When GaN, layered hexagonal, buckling suppressed by constraint, cation-site dopants Zn (12.5%) and W (4.17%) (stress-free, Ga40Zn6W2N48 SQS supercell, one configuration) is calculated with HSE06 on r2SCAN+rVV10 geometries (remark: not checked against measurements), the highest occupied level relative to that of the wurtzite phase, aligned at the anions is 0.03 eV and the CBO with respect to the wurtzite phase (anion-aligned, positive if higher than in wurtzite) is 0.17 eV.

We ran rev-vdW-DF2 on the dissociation of Al(CH3CH(CH2)CH3)(CH2CHCH2)* into Al(CH2CHCH2)* and CH3CH(CH2)CH3* on Al-terminated NiAl(100) (remark: this method puts whole depositions too far uphill) and found that its surface reaction energy ΔE, each adsorbate in its own cell is -0.21 eV.

When W thermal ALD on W(110) with W(CO)6 as the precursor and O2 as the co-reactant (doses: 10 Pa for 2 s then 100 Pa for 10 s, with 5 s purges) is calculated with a mean-field microkinetic model on optB88-vdW//rev-vdW-DF2 (worse than guessing on published processes) (remark: this model missed its lab check; the growth of metal is probably false, as such processes give oxides; the model has no sink for the precursor's carbon, so any that stays limits growth; no sign that the precursor is stable; saturation is unsure, as dense layers rebuild the surface), the maximum ALD window temperature in a 50–400 °C scan is 325 °C.

We ran BEEF-vdW on rev-vdW-DF2 geometries on an ordered monolayer of the thiol C11H22S (R-SH → RS* + ½ H2, R = undec-10-enyl) on bare Rh(111) (5.36 molecules per nm², 1 per cell) (remark: this kind of calculation missed its lab check; such changes were mostly too negative) and found that its coating-induced work function change is -1.42 eV.

We ran r2SCAN+rVV10 on a surface F atom (bonded to Zn, and to Hf of the adsorbate; 0.3 Å below the adsorbate-free surface's top heavy atom) beside intact adsorbed HfCl4 on wurtzite ZnO(10-10) fluorinated to 11.9 F/nm² (0.75 nm⁻² coverage) (remark: the surface is metastable, as it has a lower form; at best metastable, as a reacted form is lower; a bond of the surface opens) and found that its F–Zn bond length is 2.14 Å and its distance from surface F to the bonded Hf atom of the adsorbate is 2.09 Å.

When Al on Hf's site next to Y on Hf's site in HfO2 (Pca21) (charge -1, spin 1/2, about C1 symmetry, nucleus: O with 1 Al at 1.99 Å, 2 Hf at 2.06 to 2.19 Å and 1 O at 2.28 Å, 2.28 Å from the atom with the most spin) is calculated with HSE06 (remark: this charge is never the stable one; the electron may be partly the host's own), the isotropic hyperfine parameter a for ¹⁷O is -52.4 MHz, the uniaxial hyperfine constant b of the oxygen-17 nucleus (A∥ = a + 2b) is -43.0 MHz, the ¹⁷O CQ is -3.21 MHz, the nuclear quadrupole coupling asymmetry η is 0.32, the site spin magnetisation (Voronoi-cell integration) is 0.258 electrons and the net s-electron spin within the atom's projector augmented-wave sphere is 0.008 electrons.

We ran harmonic transition-state theory on rev-vdW-DF2 on the bond-breaking step (CH3)2NNH2* → N(CH3)2* + NH2* on Mo(110) with a pre-adsorbed (EtCp) layer of 2.3 nm⁻² (1.75 nm² of surface per periodic cell) (remark: this method missed its lab check on clean surfaces' barriers; any barrier to entering the layer is left out; may be too fast, as any rise to the separated fragments isn't counted) and found that its log10 γ (reaction probability per gas-phase collision with the surface, no blocking by the layer, 300 °C) is -1.2.

We ran HSE06 on the B-Ge pair (B_Si–Ge_Si) in 4H-SiC (4H host, 0 charge state, spin-1/2 center on two hexagonal Si sites, symmetry close to C1) and found that its net unpaired spin on all boron atoms combined is 0.03 electrons, its net unpaired spin on all carbon atoms combined is 0.92 electrons, its net unpaired spin on all germanium atoms combined is 0.00 electrons and its net unpaired spin on all silicon atoms combined is 0.06 electrons.

When one HF molecule in amorphous GeSe2 network (at the bottleneck in one periodic cell, closest contact 2.14 Å between H of the gas and Se of the glass, opening centred 2.61 Å from the nearest atom of the undisturbed structure) is calculated with r2SCAN+rVV10 (remark: a learned potential made the glass), the jump distance is 3.6 Å, the maximum displacement of any glass atom between the initial and final states of the hop is 0.8 Å, the saddle-point energy of that single hop relative to its higher-energy endpoint (lower-precision settings) is 0.13 eV and the saddle-point energy of that single hop relative to its lower-energy endpoint (lower-precision settings) is 0.37 eV.

We ran HSE06 on Pt on Si's site next to S on Si's site in diamond cubic Si (Fd-3m) (charge -1, spin 1/2, about Cs symmetry, nucleus: Pt with 4 Si at 2.35 to 2.79 Å and 1 S at 2.40 Å, part of the defect and with the most spin) (remark: this charge is never the stable one) and found that its site spin magnetisation (Voronoi-cell integration) is 0.242 electrons, its net s-electron spin within the atom's projector augmented-wave sphere is -0.001 electrons, its atomic p spin population ρp (PAW sphere) is 0.026 electrons and its d contribution to the site's PAW-sphere spin magnetisation is 0.074 electrons.

When a Ti-for-B substitution (Ti_B) in cubic BAs (F-43m) (N↑ − N↓ equivalent to 0 μB at q = +1 and 1 μB at q = 0, higher-lying local minimum at q = +1) is calculated with HISS (remark: such barriers missed their lab check, and real ones can be far lower), the classical hole capture barrier at charge 0 from the configuration coordinate diagram is 0.28 eV and the Eb (Marcus), hole capture, q = 0 is 0.27 eV.

We ran a collision-limit estimate on r2SCAN-D4//PBE0-D3(BJ) on the gas-phase reaction WOCl4(AsH3) → WOCl4 + AsH3 (remark: not checked against measurements; at the collision or kT/h limit) and found that its upper limit of log10 k∞ (k∞ in s⁻¹) at 200 °C is 13.0.

We ran r2SCAN+rVV10 on a shorted capacitor of wurtzite Al0.67Sc0.33N (0001) on Ti-ended TiN(111) and under W(110) (8 cation planes thick, ordered alloy with zigzag chains of the rarer cation, rock-salt TiN and bcc W strained to fit the film, abrupt single-domain model, polarized toward the top interface) (remark: the same calculation in HSE06 missed its lab check; the bottom electrode is strained by up to 5.6%) and found that its electron injection barrier at the electrode from which the polarization points away is 0.69 eV, its electron injection barrier at the electrode to which the polarization points is 1.51 eV, its EF − EV at the interface that the polarisation points away from is 2.68 eV and its hole injection barrier at the electrode to which the polarization points is 1.86 eV.

We ran r2SCAN with HSE06 band edges on a Se-for-O substitution (Se_O) in B-Nb2O5 (C2/c) (Wyckoff position 8f, coordinated by 2 Nb at 1.94 Å on average) (remark: an unsure finite-size correction; a charge may not be stable; the host's gap is unsure) and found that its (+6/+5) CTL above the VBM is 2.35 eV and its (+6/+5) CTL below the CBM is 1.71 eV.

When Pd on W's site in amorphous W36Si14N50 (mean over sites) is calculated with r2SCAN (remark: not checked against measurements; a learned potential made the glass; the glass settled further at some sites), the E_sub with μ_Pd and μ_W set to the bulk elements is 0.27 eV.

When surface-bound Al(N(CH3)2)2Cl on Ni2Al3(10-11) with aluminum termination is calculated with optB88-vdW//rev-vdW-DF2 (remark: the same calculation in rev-vdW-DF2 missed its lab check on binding energies), the ΔG_ads (harmonic approximation, 200 °C, 10 Pa) is -1.88 eV, the ΔG_ads (harmonic approximation, 300 °C, 10 Pa) is -1.56 eV and the ΔG_ads (harmonic approximation, 400 °C, 10 Pa) is -1.24 eV.

We ran HSE06 on a Ni-for-Ti substitution (Ni_Ti) in rutile TiO2 (P4_2/mnm) (charge +2, spin 1, about Cs symmetry, nucleus: Ni with 6 O at 1.85 to 1.87 Å, part of the defect, 1.86 Å from the atom with the most spin) (remark: not checked against measurements; a lower, rearranged state exists; the ground state is unsure; the sign means little, as η is near 1) and found that its nuclear quadrupole coupling constant e²qQ/h of ⁶¹Ni is -3.23 MHz and its nuclear quadrupole coupling asymmetry η is 0.92.

When a vanadium-for-Si substitution in TaSi2 (P6_222) is calculated with r2SCAN, the partial charge on vanadium from Bader analysis is 0.72 e, the V magnetic moment is 0 Bohr magnetons, the relaxation volume ΔV_rel is 3.2 Å³, the minimum V-Si distance is 2.58 Å and the minimum V-Ta distance is 2.63 Å.

We ran binary-encounter-Bethe (BEB) theory on G0W0 levels//ωB97X-D3(BJ) on gaseous WCl6 (name: tungsten hexachloride) (remark: not checked against measurements) and found that its total ionisation cross section σ_ion for 100 eV electrons is 24.2 Å², its total ionisation cross section σ_ion for 200 eV electrons is 18.7 Å², its total ionisation cross section σ_ion for 500 eV electrons is 10.7 Å² and its total ionisation cross section σ_ion for 1000 eV electrons is 6.41 Å².

We ran harmonic transition-state theory on r2SCAN+rVV10//rev-vdW-DF2 on the reaction CH2CHCHC* → CHCHCHC* + H* on Ni/Si-terminated NiSi(010) (axes b < a < c) (remark: the same calculation in rev-vdW-DF2 missed its lab check on barriers) and found that its log₁₀ of the forward rate constant kf (s⁻¹) at 200 °C is 4.9, its log₁₀ of the forward rate constant kf (s⁻¹) at 300 °C is 6.3 and its log₁₀ of the forward rate constant kf (s⁻¹) at 400 °C is 7.4.

When an extra Ga atom in low-density amorphous SiO2 (q = +2, midgap Fermi level, mean over the most stable site in each supercell) is calculated with r2SCAN (remark: not checked against measurements; the glass is a bond-switching model), the E_sol (ref. bulk Ga) is 4.66 eV and the insertion energy relative to an isolated Ga atom is 1.82 eV.

When the cleavage of the Hf-O bond in HfF3-OSi(OH)3 (a model cluster for Hf silicate) by aqueous HCl (3 extra explicit H2O, [preassociated etchant] = 1 M, via initial coordination of the entering group to the metal) is calculated with LC-ωPBE-D3(BJ)/SMD//B3LYP-D4 (remark: this method missed its lab check; the metal has fewer neighbors than in many solids, so may react far more easily than its film; the metal may hold too few waters; ωB97M-V's barriers on metals are below measured ones; forms with a further bridge, which can be much lower, were left out), the effective activation Gibbs energy at 25 °C (maximum rise above the lowest preceding minimum, reactants included) is 41.8 kJ/mol and the per-bond log10 TST rate (rate in s⁻¹) for 1 M preassociated etchant at T = 25 °C is 5.5.

We ran r2SCAN on HSE06 geometries on the Hf-Zn pair (Hf_Al–Zn_Al) in wurtzite AlN (P6_3mc) (charge +1, spin 1/2, about Cs symmetry, nucleus: N with 3 Al at 1.85 to 1.88 Å and 1 Zn at 1.96 Å, 3.31 Å from the atom with the most spin, mean of 2 alike) (remark: in a test radical the isotropic part was over 25% off the all-electron value) and found that its isotropic part of the nitrogen-14 hyperfine tensor is 3.80 MHz and its dipolar hyperfine coupling T of ¹⁴N (A∥ = A_iso + 2T) is 3.48 MHz.

When the etch reaction NiF2(s) + 2 HCOOH(g) → Ni(HCOO)2(g) + 2 HF(g) of NiF2(s) (P42/mnm) is calculated with ωB97M-V//r2SCAN+rVV10 (remark: only r2SCAN+rVV10 has a lab check's verdict; another spin state is close in energy), the overall reaction energy per atom removed is 2.72 eV.